At the BEEF-vdW on rev-vdW-DF2 geometries level, an ordered monolayer of the phosphonic acid C4H11O3P (R-PO(OH)2 → RPO3* + H2, R = butyl) on pristine Mo(110) (packing density 3.58 molecules/nm², 1 per supercell) (remark: not checked against measurements) shows a reaction energy per molecule (from the uncoated surface and the gas, negative if favourable) of -3.23 eV and a work function of the uncoated surface of 4.79 eV.
At the CCSD(T)-corrected RPA+rSE//r²SCAN+rVV10 level, SiH4 on Si(100)-(2×1) with each dimer atom capped by a single F (non-dissociative adsorption, θ = 0.85 nm⁻²) (remark: not checked against measurements) shows an adsorption energy (negative if bound) of -0.21 eV.
At the DD-PBE0 level, a peroxide O-O bond arising from self-trapping of holes (net charge +2) in amorphous In-Ga-Zn-O with [In]:[Ga]:[Zn] = 2:1:1 (in the few-Å vicinity of a VBM O atom, initially threefold coordinated (Ga 1.88 Å, Zn 1.88 Å, Zn 1.91 Å)) (remark: a learned potential made the glass; not checked against measurements, and a related check on crystals missed; one site in one model) shows a transition level below conduction band (+2/0) of 1.96 eV and a transition level above valence band (+2/0) of 1.24 eV.
At the PBE0-D3(BJ) on r²SCAN+rVV10 geometries level, the reaction Si-O + HCl → Si-Cl + H-O of one molecule with one Si-O bond in organosilicate glass (SiCOH) with 25% of its bridges as Si-CH2-Si (Si32C16O48H32 model) (site selected as typical, Si–O distance 1.63 Å, first shell of 3 O and 1 C for the attacked Si and 2 Si for the leaving O, Si–O–Si = 140°) (remark: the glass is a bond-switching model; the attacked bond doesn't fully break) shows a calculated gap of the cell at Γ (at the transition state) of 6.70 eV and a calculated gap of the cell at Γ (in the product) of 6.84 eV.